Simulation summary

Calculations on Ga2Se2S3 [Cm] with LC-ωPBE yield a calculated bandgap of 7.50 eV.
With HSE06 hybrid DFT, we obtain for Rb2AlInBi2H2 [Pm] a calculated bandgap of 0.68 eV.
With DFT (PBEsol), we obtain for a (001) film of RhPtPd4 (about 13 Å thick (on the ordered crystal's own axes), with Ag for the outermost Pd) a calculated bandgap of 0.00 eV.
Calculations on the (001) surface of Tl2TiCl2Br4 [C2/m] (11.7 Å film) with HISS+SOC yield a calculated bandgap of 3.18 eV.
Calculations on a (10-10) film of TiCoGe (about 10 Å thick (on the ordered crystal's own axes)) with HSE06 hybrid DFT yield a calculated bandgap of 0.00 eV.
Calculations on NbO2I [Pnma] with HSE06+D3(BJ) yield a calculated bandgap of 1.71 eV.
With HSE03, we obtain for Fe2S3 [R-3c] (remark: doubtful) a calculated bandgap of 0.46 eV.
Calculations on Cs2LiCrBr6 (10-10) [P-3m1] (6.4 Å film) with r2SCAN meta-GGA yield a calculated bandgap of 2.21 eV.
Calculations on ScZrSnC (10-10) [P63mc] (11.6 Å film) with HSE06 hybrid DFT yield a calculated bandgap of 0.00 eV.
Calculations on Zn3Al4Ga [R-3m] with DFT (PBEsol) yield a calculated bandgap of 0.00 eV.
With PBEsol+D3(BJ), we obtain for Cu2GeSe3 [Cmc21] (remark: doubtful: the gap is so narrow that the bands may be crossed or inverted) a calculated bandgap of 0.08 eV. As measured, Cu2GeSe3 (monoclinic) has a band gap of 0.78 eV.
With HSE06 hybrid DFT, we obtain for Ti3Ru (110) [Fm-3m] (11.0 Å film) a calculated bandgap of 0.00 eV.